Relaxed structures from a DFT study of these cases:
- an O vacancy with 2 N in place of 2 O beside it near the interface of amorphous SiO2 on amorphous InGaZnO4
- an O vacancy near the interface of amorphous SiO2 on amorphous InGaZnO4

They can include metastable forms and reference structures, such as a clean host or a free molecule. Learned potentials proposed many of the starting structures, and made any amorphous part.

A periodic cell (Ga20In20N2O147Si35Zn20, charge -2), relaxed in HSE06:
244
Lattice="11 0 0 0 11 0 0 0 26.3236" pbc="T T T"
O 6.864 4.579 0.062
Si 9.275 10.09 0.065
O 7.587 9.999 0.156
O 9.722 0.577 0.27
O 6.679 1.92 0.378
O 4.61 3.816 0.542
O 1.54 7.533 0.535
Zn 8.821 2.164 0.576
Zn 0.453 5.833 0.568
Ga 6.235 0.188 0.717
O 2.143 2.543 0.701
O 2.132 10.517 0.82
In 5.39 5.836 0.991
O 9.563 6.096 1.003
O 6.712 7.44 1.066
O 9.975 9.101 1.162
In 8.665 7.615 1.944
Zn 2.955 3.922 1.998
Ga 0.891 8.753 1.969
O 9.007 3.281 2.112
In 1.897 1.063 2.212
O 1.031 4.777 2.159
O 6.01 10.796 2.464
O 4.261 5.437 2.688
Ga 10.648 3.654 2.818
Zn 4.571 9.434 2.752
O 2.658 8.516 2.854
O 5.912 2.857 3.145
O 10.876 7.565 3.133
O 0.355 2.023 3.223
O 0.706 10.291 3.15
O 3.066 2.544 3.409
O 3.498 10.976 3.374
Zn 7.817 2.614 3.47
O 8.106 8.598 3.634
Ga 5.511 4.518 3.819
O 6.949 5.656 3.839
Zn 3.601 7.033 3.781
Zn 7.421 10.363 3.815
Zn 0.746 5.974 3.897
In 5.03 1.235 4.079
O 8.516 0.916 4.16
Ga 2.208 9.925 4.193
O 5.077 8.253 4.25
O 10.29 4.641 4.387
In 10.594 0.652 4.641
Zn 6.779 7.43 4.823
O 2.348 6.196 4.933
In 9.867 8.261 4.871
Ga 2.521 2.223 5.165
O 6.203 10.906 5.269
O 1.681 0.577 5.386
O 7.337 3.22 5.43
In 8.353 5.002 5.365
O 4.721 4.627 5.467
O 2.534 9.06 5.729
O 8.497 6.983 5.761
O 10.053 10.018 5.809
O 4.173 1.845 5.921
O 1.772 3.641 6.044
Zn 5.049 9.35 5.972
O 10.087 2.022 6.154
Zn 10.852 3.803 6.175
O 0.12 7.115 6.163
In 7.951 1.31 6.296
Ga 3.053 5.005 6.294
Ga 1.819 7.617 6.593
Ga 5.535 3.603 6.823
O 6.191 7.98 6.907
O 9.472 4.83 7.241
In 2.118 10.584 7.32
O 6.191 1.985 7.476
O 2.859 6.408 7.464
O 4.229 10.184 7.517
Ga 10.002 6.636 7.592
O 6.63 4.913 7.675
Ga 4.688 0.957 7.774
O 3.89 3.993 7.804
O 7.924 10.72 7.806
Ga 7.449 8.886 7.875
Zn 9.967 9.95 7.902
Zn 10.586 1.869 8.133
O 9.136 8.166 8.148
O 0.372 0.169 8.187
O 8.66 2.215 8.341
O 1.583 8.72 8.256
O 2.954 1.318 8.445
Zn 5.63 6.525 8.382
Ga 7.977 3.956 8.602
Ga 2.571 3.103 8.704
O 0.73 3.372 8.808
O 0.264 6.233 8.928
Ga 7.263 1.142 9.267
In 2.234 7.062 9.447
O 5.503 0.494 9.487
O 4.392 7.558 9.47
O 6.836 8.765 9.615
Ga 10.785 4.679 9.781
In 4.875 9.527 9.831
O 6.878 3.024 9.896
O 8.918 4.905 9.902
Zn 0.977 9.782 10.128
O 10.015 10.01 10.201
O 3.283 3.069 10.476
O 6.065 5.662 10.54
Zn 5.217 3.707 10.658
O 3.172 5.768 10.751
O 3.14 10.099 10.832
O 0.935 0.644 10.927
O 8.071 0.599 10.909
In 8.383 9.089 10.904
In 2.89 1.098 11.02
O 1.361 8.081 11.188
Ga 10.13 0.667 11.259
Ga 7.797 5.642 11.256
O 9.866 2.537 11.392
Ga 4.687 6.642 11.37
O 0.524 4.875 11.451
Zn 2.417 4.342 11.71
O 8.71 7.14 11.708
In 7.804 2.571 11.808
O 4.792 8.429 12.033
O 5.609 2.414 12.117
In 0.354 6.756 12.504
O 7.607 4.486 12.642
In 2.74 8.929 12.721
Zn 10.722 3.549 12.805
O 7.496 9.377 12.774
O 9.916 10.866 12.977
O 3.333 1.432 13.069
O 4.638 5.878 13.109
O 5.658 0.098 13.337
Zn 7.797 0.156 13.341
Si 4.959 1.583 13.37
O 2.242 6.956 13.533
O 10.365 8.301 13.51
Ga 5.715 9.167 13.499
O 2.573 4.332 13.627
Zn 8.471 7.813 13.596
O 10.281 5.361 13.687
O 1.353 10.061 13.729
N 8.099 1.921 13.938
Si 10.787 9.829 13.879
Si 3.289 5.761 13.979
In 1.665 2.382 14.184
In 6.772 3.782 14.486
O 6.654 7.878 14.567
O 4.098 9.211 14.554
O 5.222 2.454 14.685
Si 9.195 2.433 15.049
Si 9.709 5.346 15.205
O 8.652 6.62 15.376
O 10.181 9.953 15.416
N 8.879 3.949 15.55
O 6.275 5.382 15.587
O 3.51 5.844 15.587
Si 7.011 6.764 15.681
O 9.957 1.451 16.063
O 2.155 2.103 16.108
O 0.005 5.6 16.148
Si 4.149 9.74 16.083
O 5.478 10.664 16.233
O 2.85 10.576 16.536
Si 9.584 10.931 16.526
O 7.978 10.855 16.643
Si 3.659 5.212 17.049
O 4.454 3.816 17.086
O 4.357 8.548 17.149
Si 2.574 1.042 17.193
O 6.753 7.379 17.161
Si 6.545 0.264 17.265
O 6.382 1.879 17.389
O 2.146 5.007 17.638
Si 0.599 5.475 17.62
Si 5.028 2.603 17.95
Si 5.342 7.543 17.931
O 3.906 1.457 18.037
O 10.199 10.651 17.987
O 4.492 6.181 18.06
O 0.506 6.961 18.284
O 1.458 0.905 18.359
O 10.673 4.467 18.492
O 6.382 10.64 18.757
Si 0.023 0.625 18.982
O 10.148 1.972 19.192
O 5.407 3.149 19.434
O 5.785 8.143 19.383
O 2.534 8.103 19.593
Si 10.388 3.471 19.719
Si 1.111 7.335 19.715
Si 5.819 9.681 19.915
O 4.273 9.971 20.321
O 0.203 10.934 20.422
O 3.124 3.966 20.465
O 1.338 5.97 20.53
O 0.124 8.31 20.545
O 9.117 3.96 20.613
O 0.665 3.445 20.706
Si 4.71 3.857 20.686
Si 3.276 8.823 20.844
O 5.238 5.374 20.885
Si 1.766 4.534 21.097
Si 0.557 9.666 21.331
O 6.658 9.889 21.269
O 3.996 7.663 21.725
O 2.129 9.562 21.706
O 4.976 3.005 22.028
Si 4.975 6.43 22.073
Si 8.812 3.948 22.199
O 6.422 7.01 22.423
O 7.545 3.011 22.516
O 1.9 4.755 22.686
O 10.792 9.801 22.724
O 8.505 5.439 22.773
O 8.848 8.055 22.783
Si 6.729 10.4 22.815
O 6.055 0.859 22.987
Si 6.114 2.46 23.028
O 10.136 3.468 22.985
Si 7.836 6.862 23.146
O 8.317 10.621 23.095
O 4.337 5.595 23.33
Si 9.389 9.461 23.398
O 6.094 9.361 23.846
Si 2.892 5.095 23.902
O 5.792 2.995 24.518
Si 10.528 3.502 24.559
O 2.356 6.379 24.749
O 0.698 2.42 24.809
O 2.94 3.722 24.765
O 7.597 6.854 24.755
O 9.621 9.354 24.979
O 2.932 0.957 25.078
O 10.854 4.992 25.145
O 2.803 9.121 25.089
O 9.099 3.233 25.309
Si 2.208 2.404 25.418
In 6.212 8.443 25.629
In 8.674 5.295 25.716
Si 2.744 7.618 25.736
Si 3.135 10.529 25.881
Si 5.925 3.264 26.11
O 4.298 7.32 26.211
O 4.739 10.366 26.301

A periodic cell (Ga20In20O150Si35Zn20), relaxed in r2SCAN:
245
Lattice="11 0 0 0 11 0 0 0 26.3236" pbc="T T T"
Si 9.257 10.127 0.197
O 6.616 1.898 0.299
O 7.585 10.088 0.26
O 4.5 10.332 0.313
O 4.507 3.746 0.504
O 1.525 7.453 0.531
O 9.815 0.594 0.644
Zn 8.657 2.177 0.621
Zn 0.422 5.788 0.565
Ga 6.141 0.192 0.726
O 1.85 2.488 0.653
O 1.733 10.378 0.68
In 5.345 5.817 0.883
O 9.534 6.006 1.091
O 6.737 7.404 1.086
O 9.923 9.025 1.187
In 0.798 0.948 1.679
Zn 2.788 3.846 1.845
Ga 0.779 8.729 1.908
In 8.63 7.535 2.077
O 8.963 3.241 2.176
O 0.96 4.816 2.218
O 5.999 0.005 2.511
Zn 4.362 9.648 2.474
O 4.251 5.582 2.598
O 2.449 8.643 2.803
Ga 10.538 3.782 2.916
O 3.318 0.168 3.121
O 6.009 3.092 3.052
O 0.451 10.371 3.115
O 10.73 7.562 3.161
O 0.354 2.164 3.336
O 3.21 2.97 3.448
Zn 3.475 7.148 3.539
Zn 7.797 2.665 3.604
In 4.838 1.48 3.695
Ga 5.479 4.707 3.721
O 8.059 8.73 3.727
O 7.021 5.824 3.898
O 4.969 8.396 3.889
Zn 0.622 6.02 3.994
Zn 7.19 10.468 4.004
Ga 2.093 10.173 4.06
O 8.439 0.939 4.324
O 10.165 4.687 4.539
Zn 6.606 7.597 4.643
In 10.551 0.75 4.742
O 2.324 6.309 4.854
In 9.852 8.403 4.903
Ga 2.428 2.406 4.97
O 5.722 0.107 5.248
O 1.722 0.741 5.33
O 4.796 4.92 5.406
O 7.245 3.303 5.545
In 8.16 5.249 5.607
O 2.58 9.191 5.568
O 4.25 2.257 5.662
Zn 4.721 9.33 5.655
O 10.771 9.954 5.822
Ga 3.102 5.127 6.145
O 0.141 7.093 6.107
O 8.459 7.347 6.11
O 1.783 3.719 6.166
O 10.039 2.006 6.348
In 7.908 1.424 6.441
Zn 10.754 3.823 6.375
Ga 1.871 7.692 6.42
Ga 5.542 3.628 6.623
O 5.982 8.02 6.566
Ga 4.627 0.919 6.908
O 8.203 10.373 6.907
O 9.393 5 7.32
O 3.107 6.579 7.314
In 1.968 10.601 7.277
Ga 7.546 8.692 7.423
O 4.224 10.189 7.369
O 6.597 5.099 7.468
O 6.031 1.917 7.569
Ga 10.14 6.745 7.647
O 3.933 4.086 7.719
Zn 10.005 10.014 7.654
Zn 5.238 6.667 7.809
O 2.963 1.361 7.879
O 1.53 8.656 8.094
Ga 2.341 3.053 8.171
Zn 10.264 1.792 8.419
O 8.372 2.38 8.432
O 9.305 8.243 8.414
O 0.296 0.177 8.452
O 0.485 3.349 8.54
Ga 7.847 4.235 8.638
O 0.449 6.178 8.868
O 6.914 9.13 9.144
In 4.802 9.606 9.32
In 2.34 7.059 9.407
O 4.448 7.586 9.381
Ga 6.705 1.801 9.457
Zn 4.598 4.169 9.655
Ga 10.858 4.644 9.73
O 6.391 3.601 9.78
O 5.34 0.534 9.931
O 9.008 4.858 9.948
O 2.89 3.063 9.975
Zn 0.963 9.665 10.004
O 2.858 10.189 10.071
In 8.579 8.842 10.429
O 3.535 5.585 10.565
In 3.151 1.102 10.679
O 6.55 6.403 10.697
O 10.222 10.169 10.694
O 7.725 1.196 10.888
Ga 4.873 6.762 11.242
O 1.51 8.042 11.19
O 0.686 4.889 11.339
Ga 8.066 5.702 11.342
Zn 6.546 10.853 11.445
O 10.07 2.402 11.568
Zn 2.589 4.119 11.574
O 9.21 7.158 11.626
Ga 10.673 0.659 11.812
O 1.495 1.053 12.073
O 4.26 2.092 12.055
O 4.606 8.425 12.081
O 7.342 9.23 12.165
In 0.262 6.78 12.4
In 8.121 2.432 12.482
O 7.743 4.499 12.65
Zn 0.037 3.669 12.776
In 2.725 8.772 12.983
O 4.567 5.741 13.069
O 5.564 10.956 13.085
Zn 8.619 8.269 13.338
Si 4.901 1.448 13.392
O 10.091 10.886 13.363
O 2.451 4.177 13.467
O 2.16 6.824 13.538
Ga 5.765 9.089 13.465
O 6.128 2.479 13.688
O 10.354 5.35 13.662
O 10.497 8.306 13.722
In 6.05 4.481 13.863
Si 3.13 5.574 13.924
O 1.493 10.049 14.072
Si 10.879 9.802 14.237
In 1.848 1.366 14.28
O 0.114 2.547 14.322
O 8.538 1.87 14.356
O 7 7.979 14.431
O 3.846 1.258 14.554
O 4.205 9.077 14.623
Si 9.739 2.436 15.214
Si 9.951 5.385 15.231
O 6.431 5.528 15.49
O 3.544 5.641 15.486
O 8.869 6.577 15.503
Si 7.273 6.863 15.642
O 9.364 3.958 15.697
O 10.378 9.93 15.774
O 0.292 5.661 16.092
Si 4.222 9.652 16.165
O 1.788 1.752 16.308
O 5.559 10.555 16.259
O 9.976 1.472 16.487
O 2.906 10.403 16.687
O 8.036 10.73 16.758
Si 9.63 10.93 16.8
O 4.504 3.674 16.888
Si 3.769 5.111 16.997
O 6.891 7.479 17.088
O 4.421 8.417 17.185
Si 6.603 0.174 17.317
Si 2.513 0.842 17.372
O 6.375 1.782 17.404
Si 0.745 5.486 17.619
O 2.299 5.026 17.695
Si 5.023 2.531 17.907
O 4.738 6.026 17.937
Si 5.487 7.46 17.908
O 3.87 1.43 18.07
O 0.565 6.958 18.291
O 10.15 10.582 18.293
O 10.788 4.454 18.435
O 1.549 0.604 18.662
O 6.405 10.57 18.819
Si 0.043 0.576 19.201
O 10.238 1.98 19.242
O 5.359 3.234 19.339
O 5.886 8.025 19.391
O 2.572 8.025 19.638
Si 10.463 3.494 19.692
Si 1.093 7.37 19.742
Si 5.882 9.564 19.951
O 4.338 9.861 20.348
O 3.159 4.227 20.429
O 0.137 8.421 20.517
Si 4.723 3.925 20.63
O 9.168 4.015 20.554
O 1.187 6.033 20.639
O 0.134 0.041 20.724
O 0.727 3.463 20.701
Si 3.304 8.758 20.882
O 5.402 5.368 20.959
Si 1.758 4.611 21.104
O 6.695 9.745 21.338
Si 0.596 9.685 21.435
O 2.181 9.543 21.739
O 3.991 7.587 21.789
O 4.894 2.975 21.933
Si 8.786 3.997 22.12
Si 5.01 6.391 22.145
O 7.467 3.123 22.435
O 6.391 7.064 22.611
O 1.886 4.717 22.706
O 8.53 5.498 22.705
Si 6.786 10.422 22.814
O 6.092 0.878 22.857
Si 6.063 2.478 22.922
O 8.843 8.117 22.903
O 10.902 9.688 22.882
O 10.054 3.456 22.965
O 8.383 10.683 23.056
Si 7.87 6.878 23.19
O 4.354 5.503 23.371
Si 9.43 9.528 23.456
Si 2.889 5.026 23.907
O 6.15 9.534 24.005
O 5.696 2.953 24.437
Si 10.455 3.419 24.526
O 0.616 2.301 24.701
O 2.875 3.642 24.773
O 2.348 6.296 24.772
O 7.683 6.824 24.818
O 2.87 0.895 25.145
O 2.785 9.067 25.086
O 9.616 9.577 25.057
O 10.803 4.886 25.183
O 9.046 3.112 25.32
Si 2.1 2.34 25.367
In 6.327 8.375 25.622
Si 2.731 7.557 25.722
In 8.661 5.214 25.776
Si 2.965 10.457 25.938
Si 5.817 3.226 26.024
O 4.314 7.321 26.159
O 6.777 4.535 26.302
